compound, system, functional, remark, result
a shorted capacitor of polar (Pca21) HfO2 (001) between Ti-ended TiB2(0001) electrodes, "8 cation planes thick, AlB2-type TiB2 strained to fit the film, abrupt single-domain model, polarization counted from cubic fluorite", PBEsol with a finer k-mesh on r2SCAN+rVV10 geometries, the same calculation in HSE06 missed its lab check, electron barrier Φ_e at the interface with negative bound polarization charge 0.93 eV; n-type SBH (polarization into the interface) 0.60 eV; hole SBH at the interface on the tail side of the polarization vector 3.42 eV; Schottky barrier for holes Φ_Bp (P toward the contact) 3.75 eV
ferroelectric orthorhombic (Pca2_1) Hf0.5Zr0.5O2(001) sandwiched between short-circuited Ir(001) electrodes, "idealized single-domain stack with sharp interfaces, ordered alloy film of 8 cation planes, its in-plane lattice imposed on cubic close-packed Ir, polarization taken as the change from cubic fluorite", TASK on r2SCAN+rVV10 geometries, the same calculation in HSE06 missed its lab check; the electrode is strained by up to 7.4%; an electrode reconstructed, electron barrier Φ_e at the interface with negative bound polarization charge 2.56 eV; n-type SBH (polarization into the interface) 3.45 eV; hole SBH at the interface on the tail side of the polarization vector 2.78 eV; Schottky barrier for holes Φ_Bp (P toward the contact) 1.89 eV
a shorted capacitor of tetragonal (P4mm) BaTiO3 (001) between Pt(001) electrodes, "17 cation planes thick, ending in BaO, fcc Pt strained to fit the film, abrupt single-domain model", self-consistent HSE06 on r2SCAN+rVV10 geometries, the same calculation in HSE06 missed its lab check; a hybrid is unreliable in the metal, electron barrier Φ_e at the interface with negative bound polarization charge 1.16 eV; n-type SBH (polarization into the interface) 1.64 eV; hole SBH at the interface on the tail side of the polarization vector 2.18 eV; Schottky barrier for holes Φ_Bp (P toward the contact) 1.70 eV
wurtzite Al0.67Sc0.33N(0001) thin-film capacitor with its top and bottom Pt(111) electrodes shorted together, "8 cation planes thick, ordered alloy (minority cations in zigzag chains), epitaxially strained fcc Pt, ideally abrupt interfaces, single polar domain, Ta as the top electrode's first atomic plane, P up, toward the top interface", HSE06 band edges on the r2SCAN+rVV10 line-up, this method missed its lab check; an electrode reconstructed, electron barrier Φ_e at the interface with negative bound polarization charge 2.21 eV; n-type SBH (polarization into the interface) 2.16 eV; hole SBH at the interface on the tail side of the polarization vector 1.99 eV; Schottky barrier for holes Φ_Bp (P toward the contact) 2.05 eV
a shorted capacitor of polar (Pca21) HfO2 (111) between Pd(111) electrodes, "6 cation planes thick, fcc Pd strained to fit the film, abrupt single-domain model, polarization counted from cubic fluorite", r2SCAN+rVV10, the same calculation in HSE06 missed its lab check, electron barrier Φ_e at the interface with negative bound polarization charge 2.65 eV; n-type SBH (polarization into the interface) 2.48 eV; hole SBH at the interface on the tail side of the polarization vector 2.29 eV; Schottky barrier for holes Φ_Bp (P toward the contact) 2.46 eV
Ag(001) top electrode / P4mm PbTiO3(001) / SrO-terminated SrRuO3(001) bottom electrode stack under short-circuit conditions, "17-cation-plane film with TiO2 terminations, cubic-perovskite SrRuO3 and fcc Ag matched to the film in-plane lattice, sharp interfaces, single domain, P pointing toward the bottom interface after spontaneously switching from the opposite state", PBEsol with a finer k-mesh on r2SCAN+rVV10 geometries, "the same calculation in HSE06 missed its lab check; the top electrode is strained by up to 5.0%; sensitive to the k-mesh; carriers spilled into the film in r2SCAN+rVV10, so barriers and fields reflect a pinned band edge, not the interface", electron barrier Φ_e at the interface with negative bound polarization charge 0.85 eV; n-type SBH (polarization into the interface) -0.25 eV; hole SBH at the interface on the tail side of the polarization vector 0.78 eV; Schottky barrier for holes Φ_Bp (P toward the contact) 1.88 eV
a shorted capacitor of wurtzite Al0.67Sc0.33N (0001) between Ti-ended TiN(111) electrodes, "8 cation planes thick, ordered alloy with zigzag chains of the rarer cation, rock-salt TiN strained to fit the film, abrupt single-domain model, with Hf in place of all the outermost cations at its top interface, polarized toward the top interface", PBEsol with a finer k-mesh on r2SCAN+rVV10 geometries, the same calculation in HSE06 missed its lab check; the electrode is strained by up to 5.6%, electron barrier Φ_e at the interface with negative bound polarization charge 0.33 eV; n-type SBH (polarization into the interface) 0.69 eV; hole SBH at the interface on the tail side of the polarization vector 2.42 eV; Schottky barrier for holes Φ_Bp (P toward the contact) 2.06 eV
a shorted capacitor of wurtzite Al0.67Sc0.33N (0001) between Mo(110) electrodes, "8 cation planes thick, ordered alloy with zigzag chains of the rarer cation, at -1% biaxial strain, bcc Mo strained to fit the film, abrupt single-domain model", HSE06 band edges on the r2SCAN+rVV10 line-up, this method missed its lab check; the electrode is strained by up to 5.3%, electron barrier Φ_e at the interface with negative bound polarization charge 1.36 eV; n-type SBH (polarization into the interface) 1.25 eV; hole SBH at the interface on the tail side of the polarization vector 2.94 eV; Schottky barrier for holes Φ_Bp (P toward the contact) 3.04 eV
short-circuited Ru(0001)/HfO2(111)/Ru(0001) capacitor with a polar Pca2_1 film, "6 cation planes thick, hcp Ru strained to fit the film, abrupt single-domain model, polarization counted from cubic fluorite, with 1/2 O added for each outermost cation at its top interface, polarized toward the top interface", PBEsol on r2SCAN+rVV10 geometries, the same calculation in HSE06 missed its lab check, electron barrier Φ_e at the interface with negative bound polarization charge 1.93 eV; n-type SBH (polarization into the interface) 2.44 eV; hole SBH at the interface on the tail side of the polarization vector 2.49 eV; Schottky barrier for holes Φ_Bp (P toward the contact) 1.99 eV
Ir(001) top electrode / P4mm PbTiO3(001) / SrO-terminated SrRuO3(001) bottom electrode stack under short-circuit conditions, "17-cation-plane film with TiO2 terminations, cubic-perovskite SrRuO3 and fcc Ir matched to the film in-plane lattice, sharp interfaces, single domain, P pointing toward the bottom interface after spontaneously switching from the opposite state", PBEsol with a finer k-mesh on r2SCAN+rVV10 geometries, "the same calculation in HSE06 missed its lab check; carriers spilled into the film in r2SCAN+rVV10, so barriers and fields reflect a pinned band edge, not the interface", electron barrier Φ_e at the interface with negative bound polarization charge 0.40 eV; n-type SBH (polarization into the interface) -0.19 eV; hole SBH at the interface on the tail side of the polarization vector 1.25 eV; Schottky barrier for holes Φ_Bp (P toward the contact) 1.84 eV
a shorted capacitor of tetragonal (P4mm) PbTiO3 (001) between O-ended IrO2(110) electrodes, "11 cation planes thick, ending in PbO, rutile IrO2 strained to fit the film, single domain", PBEsol with a finer k-mesh on r2SCAN+rVV10 geometries, the same calculation in HSE06 missed its lab check; an electrode reconstructed; an interface reacted, electron barrier Φ_e at the interface with negative bound polarization charge 1.08 eV; n-type SBH (polarization into the interface) 0.74 eV; hole SBH at the interface on the tail side of the polarization vector 0.60 eV; Schottky barrier for holes Φ_Bp (P toward the contact) 0.94 eV
short-circuited capacitor of tetragonal P4mm PbTiO3(001) with Ru-terminated RuAl(001) electrodes, "thickness 16 cation planes, TiO2 at the lower interface and PbO at the upper, CsCl-type RuAl electrodes at the film's in-plane lattice constant, abrupt interfaces, one domain, P↑ pointing at the top interface", TASK on r2SCAN+rVV10 geometries, the same calculation in HSE06 missed its lab check; the electrode is strained by up to 8.0%, electron barrier Φ_e at the interface with negative bound polarization charge 0.98 eV; n-type SBH (polarization into the interface) 0.61 eV; hole SBH at the interface on the tail side of the polarization vector 1.57 eV; Schottky barrier for holes Φ_Bp (P toward the contact) 1.93 eV
short-circuited W(110)/ZrO2(001)/W(110) capacitor with a polar Pca2_1 film, "8 cation planes thick, bcc W strained to fit the film, abrupt single-domain model, polarization counted from cubic fluorite, with 1/2 O added for each outermost cation at its top interface, polarized toward the top interface", PBEsol on r2SCAN+rVV10 geometries, the same calculation in HSE06 missed its lab check, electron barrier Φ_e at the interface with negative bound polarization charge 1.28 eV; n-type SBH (polarization into the interface) 1.04 eV; hole SBH at the interface on the tail side of the polarization vector 2.57 eV; Schottky barrier for holes Φ_Bp (P toward the contact) 2.82 eV
short-circuited Mo(110)/Hf0.5Zr0.5O2(001)/Mo(110) capacitor with a polar Pca2_1 film, "8 cation planes thick, ordered alloy, bcc Mo strained to fit the film, abrupt single-domain model, polarization counted from cubic fluorite, with Mo in place of all the outermost cations and 1 O added for each outermost cation at its top interface, polarized away from the top interface", PBEsol on r2SCAN+rVV10 geometries, the same calculation in HSE06 missed its lab check; sensitive to spin; the film became distorted at an interface, electron barrier Φ_e at the interface with negative bound polarization charge 2.34 eV; n-type SBH (polarization into the interface) 1.17 eV; hole SBH at the interface on the tail side of the polarization vector 1.71 eV; Schottky barrier for holes Φ_Bp (P toward the contact) 2.88 eV
short-circuited TiN(111)/Hf0.5Zr0.5O2(001)/TiN(111) capacitor with a polar Pca2_1 film and Ti-terminated electrodes, "t_FE = 8 cation layers, ordered cations, B1-TiN strained to the FE lattice, abrupt monodomain model, P vs. cubic fluorite", HSE06 band edges on the r2SCAN+rVV10 line-up, this method missed its lab check; the film became distorted at an interface, n-type SBH (polarization into the interface) 0.81 eV
short-circuited TiN(111)/HfO2(001)/TiN(111) capacitor with a polar Pca2_1 film and Ti-terminated electrodes, "8 cation planes thick, rock-salt TiN strained to fit the film, abrupt single-domain model, polarization counted from cubic fluorite, with 1 O removed for each outermost cation at its top interface, polarized toward the top interface", HSE06 band edges on the r2SCAN+rVV10 line-up, this method missed its lab check; electrons in the film probably pin an interface's barrier, electron barrier Φ_e at the interface with negative bound polarization charge 1.47 eV; n-type SBH (polarization into the interface) 0.73 eV; hole SBH at the interface on the tail side of the polarization vector 4.63 eV; Schottky barrier for holes Φ_Bp (P toward the contact) 5.36 eV